Simulation summary

Task: estimate the r²SCAN result for Zr4GaC2S in P-6m2.
Answer: unscreened free-carrier plasma energy ħω_p 3.22 eV, smallest principal value of unscreened ħω_p 2.08 eV, ħω of the lowest plasmon 19.04 eV, αs (opaque sample) 49 %, luminous transmittance of a 10 nm thick film 32 % and hyperbolic spectral bandwidth Δ(ħω) 0.00 eV

Task: estimate the r²SCAN result for Ba2Ni5Sn4 in C2/m.
Answer: unscreened free-carrier plasma energy ħω_p 3.10 eV, smallest principal value of unscreened ħω_p 2.11 eV, ħω of the lowest plasmon 11.79 eV, localised surface plasmon Q factor (−ε1/ε2) for 633 nm light 0.11, αs (opaque sample) 48 % and luminous transmittance of a 10 nm thick film 41 %

Task: estimate the r²SCAN result for YNiAl in Pnma.
Answer: unscreened free-carrier plasma energy ħω_p 3.30 eV, smallest principal value of unscreened ħω_p 2.67 eV, ħω of the lowest plasmon 14.52 eV, localised surface plasmon Q factor (−ε1/ε2) for 633 nm light 0.04, αs (opaque sample) 40 % and luminous transmittance of a 10 nm thick film 22 %

Task: estimate the r²SCAN result for Zr2ZnGa in P21/m.
Answer: unscreened free-carrier plasma energy ħω_p 3.92 eV, smallest principal value of unscreened ħω_p 3.08 eV, ħω of the lowest plasmon 16.01 eV, αs (opaque sample) 49 %, luminous transmittance of a 10 nm thick film 35 % and hyperbolic spectral bandwidth Δ(ħω) 0.00 eV

Task: estimate the r²SCAN result for Ag3Hf3S8 in R-3m.
Answer: unscreened free-carrier plasma energy ħω_p 1.66 eV, smallest principal value of unscreened ħω_p 1.50 eV, ħω of the lowest plasmon 0.83 eV, spectral width of the transmission window above the plasmon 0.00 eV, αs (opaque sample) 73 % and luminous transmittance of a 10 nm thick film 61 %

Task: estimate the r2SCAN+rVV10 result for YBi2 in I4/mcm.
Answer: unscreened free-carrier plasma energy ħω_p 5.21 eV, smallest principal value of unscreened ħω_p 1.10 eV, ħω of the lowest plasmon 14.02 eV, αs (opaque sample) 44 %, luminous transmittance of a 10 nm thick film 26 % and hyperbolic spectral bandwidth Δ(ħω) 0.76 eV

Task: estimate the r²SCAN result for CaLa2Mg9 in R-3m.
Answer: unscreened free-carrier plasma energy ħω_p 3.11 eV, smallest principal value of unscreened ħω_p 3.04 eV, ħω of the lowest plasmon 10.40 eV, localised surface plasmon Q factor (−ε1/ε2) for 633 nm light 0.94, αs (opaque sample) 29 % and luminous transmittance of a 10 nm thick film 30 %

Q: What does r²SCAN give for YRuGa4 in Pmma?
A: The unscreened free-carrier plasma energy ħω_p is 3.78 eV, the smallest principal value of unscreened ħω_p is 3.43 eV, the ħω of the lowest plasmon is 14.72 eV, the αs (opaque sample) is 46 %, the luminous transmittance of a 10 nm thick film is 20 % and the hyperbolic spectral bandwidth Δ(ħω) is 0.00 eV.

Q: What does r²SCAN give for SrLaPt2Zn2 in P-3m1?
A: The unscreened free-carrier plasma energy ħω_p is 4.35 eV, the smallest principal value of unscreened ħω_p is 3.37 eV, the ħω of the lowest plasmon is 11.81 eV, the localised surface plasmon Q factor (−ε1/ε2) for 633 nm light is 0.65, the αs (opaque sample) is 41 % and the luminous transmittance of a 10 nm thick film is 41 %.

Q: What does r²SCAN give for CeIrGe in Pnma?
A: The unscreened free-carrier plasma energy ħω_p is 2.46 eV, the smallest principal value of unscreened ħω_p is 2.28 eV, the ħω of the lowest plasmon is 16.03 eV, the αs (opaque sample) is 45 %, the luminous transmittance of a 10 nm thick film is 23 % and the hyperbolic spectral bandwidth Δ(ħω) is 0.00 eV.

Task: estimate the r²SCAN result for HfCuIn in P63mc.
Answer: unscreened free-carrier plasma energy ħω_p 2.58 eV, smallest principal value of unscreened ħω_p 2.00 eV, ħω of the lowest plasmon 13.05 eV, αs (opaque sample) 48 %, luminous transmittance of a 10 nm thick film 28 % and hyperbolic spectral bandwidth Δ(ħω) 0.00 eV

Task: estimate the r²SCAN result for Ca2AuSn in Amm2.
Answer: unscreened free-carrier plasma energy ħω_p 3.36 eV, smallest principal value of unscreened ħω_p 2.04 eV, ħω of the lowest plasmon 5.79 eV, αs (opaque sample) 46 %, luminous transmittance of a 10 nm thick film 30 % and hyperbolic spectral bandwidth Δ(ħω) 0.48 eV

Task: estimate the r²SCAN result for Ti5Ga4 in P63/mcm.
Answer: unscreened free-carrier plasma energy ħω_p 2.42 eV, smallest principal value of unscreened ħω_p 1.75 eV, ħω of the lowest plasmon 17.44 eV, localised surface plasmon Q factor (−ε1/ε2) for 633 nm light 0.01, αs (opaque sample) 45 % and luminous transmittance of a 10 nm thick film 27 %

Q: What does r²SCAN give for Zr2NiGa3 in Cm?
A: The unscreened free-carrier plasma energy ħω_p is 3.26 eV, the smallest principal value of unscreened ħω_p is 2.91 eV, the ħω of the lowest plasmon is 16.21 eV, the αs (opaque sample) is 48 %, the luminous transmittance of a 10 nm thick film is 26 % and the hyperbolic spectral bandwidth Δ(ħω) is 0.00 eV.

Task: estimate the r²SCAN result for Ba2Au4Ga3Al in P-4m2.
Answer: unscreened free-carrier plasma energy ħω_p 4.39 eV, smallest principal value of unscreened ħω_p 3.69 eV, ħω of the lowest plasmon 11.00 eV, localised surface plasmon Q factor (−ε1/ε2) for 633 nm light 0.46, αs (opaque sample) 35 % and luminous transmittance of a 10 nm thick film 25 %

Task: estimate the r²SCAN result for CaRhGa3 in I4mm.
Answer: unscreened free-carrier plasma energy ħω_p 5.74 eV, smallest principal value of unscreened ħω_p 5.30 eV, ħω of the lowest plasmon 14.02 eV, localised surface plasmon Q factor (−ε1/ε2) for 633 nm light 1.0, αs (opaque sample) 30 % and luminous transmittance of a 10 nm thick film 32 %

Q: What does r²SCAN give for Ni2CuGa in P4/mmm?
A: The unscreened free-carrier plasma energy ħω_p is 4.18 eV, the smallest principal value of unscreened ħω_p is 3.57 eV, the ħω of the lowest plasmon is 16.98 eV, the localised surface plasmon Q factor (−ε1/ε2) for 633 nm light is 0.45, the αs (opaque sample) is 36 % and the luminous transmittance of a 10 nm thick film is 28 %.

Task: estimate the r²SCAN result for Ba6Zn5Ga in Cmmm.
Answer: unscreened free-carrier plasma energy ħω_p 3.68 eV, smallest principal value of unscreened ħω_p 3.34 eV, ħω of the lowest plasmon 3.58 eV, spectral width of the transmission window above the plasmon 0.00 eV, localised surface plasmon Q factor (−ε1/ε2) for 633 nm light 0.43 and αs (opaque sample) 35 %

Q: What does r²SCAN give for Mg2NiAu in P4/mmm?
A: The unscreened free-carrier plasma energy ħω_p is 6.15 eV, the smallest principal value of unscreened ħω_p is 5.95 eV, the ħω of the lowest plasmon is 9.93 eV, the localised surface plasmon Q factor (−ε1/ε2) for 633 nm light is 0.67, the αs (opaque sample) is 25 % and the luminous transmittance of a 10 nm thick film is 24 %.

Q: What does r²SCAN give for CaRh3Ge2 in P6/mmm?
A: The unscreened free-carrier plasma energy ħω_p is 5.58 eV, the smallest principal value of unscreened ħω_p is 3.17 eV, the localised surface plasmon Q factor (−ε1/ε2) for 633 nm light is 0.30, the αs (opaque sample) is 39 %, the luminous transmittance of a 10 nm thick film is 31 % and the mean interband ε″ (800–2500 nm) is 18.

Task: estimate the r²SCAN result for CuGa8 in I4/mmm.
Answer: unscreened free-carrier plasma energy ħω_p 9.40 eV, smallest principal value of unscreened ħω_p 9.29 eV, ħω of the lowest plasmon 13.87 eV, localised surface plasmon Q factor (−ε1/ε2) for 633 nm light 2.8, αs (opaque sample) 9 % and luminous transmittance of a 10 nm thick film 9 %

Task: estimate the r²SCAN result for Mn2GaB2 in Cmmm.
Answer: unscreened free-carrier plasma energy ħω_p 3.95 eV, smallest principal value of unscreened ħω_p 3.83 eV, ħω of the lowest plasmon 21.28 eV, αs (opaque sample) 48 %, luminous transmittance of a 10 nm thick film 27 % and hyperbolic spectral bandwidth Δ(ħω) 0.00 eV

Task: estimate the r²SCAN result for NiRuAl2 in P4/mmm.
Answer: unscreened free-carrier plasma energy ħω_p 4.83 eV, ħω of the lowest plasmon 20.93 eV, localised surface plasmon Q factor (−ε1/ε2) for 633 nm light 0.02, αs (opaque sample) 46 %, luminous transmittance of a 10 nm thick film 26 % and hyperbolic spectral bandwidth Δ(ħω) 0.00 eV

Task: estimate the r²SCAN result for HfTiAs2 in P-3m1.
Answer: unscreened free-carrier plasma energy ħω_p 3.58 eV, smallest principal value of unscreened ħω_p 3.13 eV, ħω of the lowest plasmon 19.49 eV, αs (opaque sample) 51 %, luminous transmittance of a 10 nm thick film 36 % and hyperbolic spectral bandwidth Δ(ħω) 0.00 eV

Task: estimate the r²SCAN result for Hf3ZrAg2 in P4mm.
Answer: unscreened free-carrier plasma energy ħω_p 3.51 eV, smallest principal value of unscreened ħω_p 3.26 eV, ħω of the lowest plasmon 13.42 eV, αs (opaque sample) 44 %, luminous transmittance of a 10 nm thick film 21 % and hyperbolic spectral bandwidth Δ(ħω) 0.00 eV

Task: estimate the r²SCAN result for Sr2PdZn2P3 in P63/mmc.
Answer: unscreened free-carrier plasma energy ħω_p 2.98 eV, smallest principal value of unscreened ħω_p 0.18 eV, ħω of the lowest plasmon 14.20 eV, threshold photon energy ħω_ib for interband absorption 0.66 eV, αs (opaque sample) 66 % and luminous transmittance of a 10 nm thick film 55 %

Task: estimate the r²SCAN result for MgCoIr in Imma.
Answer: unscreened free-carrier plasma energy ħω_p 4.81 eV, smallest principal value of unscreened ħω_p 4.02 eV, ħω of the lowest plasmon 13.00 eV, localised surface plasmon Q factor (−ε1/ε2) for 633 nm light 0.18, αs (opaque sample) 37 % and luminous transmittance of a 10 nm thick film 18 %

Q: What does r²SCAN give for Sr3LaAl8 in R3m?
A: The unscreened free-carrier plasma energy ħω_p is 4.04 eV, the smallest principal value of unscreened ħω_p is 3.76 eV, the ħω of the lowest plasmon is 12.68 eV, the localised surface plasmon Q factor (−ε1/ε2) for 633 nm light is 0.34, the αs (opaque sample) is 36 % and the luminous transmittance of a 10 nm thick film is 23 %.

Task: estimate the r²SCAN result for Nb4GeB in P4/mcc.
Answer: unscreened free-carrier plasma energy ħω_p 3.51 eV, smallest principal value of unscreened ħω_p 3.15 eV, ħω of the lowest plasmon 20.60 eV, αs (opaque sample) 41 %, luminous transmittance of a 10 nm thick film 17 % and hyperbolic spectral bandwidth Δ(ħω) 0.00 eV

Q: What does r²SCAN give for LaAu4InAl2 in R-3m?
A: The unscreened free-carrier plasma energy ħω_p is 5.12 eV, the smallest principal value of unscreened ħω_p is 2.92 eV, the ħω of the lowest plasmon is 12.45 eV, the αs (opaque sample) is 34 %, the luminous transmittance of a 10 nm thick film is 15 % and the hyperbolic spectral bandwidth Δ(ħω) is 0.00 eV.

Task: estimate the r²SCAN result for ZrNiZn5 in P4/mmm.
Answer: unscreened free-carrier plasma energy ħω_p 4.77 eV, smallest principal value of unscreened ħω_p 4.70 eV, ħω of the lowest plasmon 13.98 eV, localised surface plasmon Q factor (−ε1/ε2) for 633 nm light 0.08, αs (opaque sample) 42 % and luminous transmittance of a 10 nm thick film 33 %

Q: What does r²SCAN give for CaPtZn in P-62m?
A: The unscreened free-carrier plasma energy ħω_p is 4.43 eV, the smallest principal value of unscreened ħω_p is 4.34 eV, the ħω of the lowest plasmon is 8.03 eV, the localised surface plasmon Q factor (−ε1/ε2) for 633 nm light is 0.62, the αs (opaque sample) is 38 % and the luminous transmittance of a 10 nm thick film is 32 %.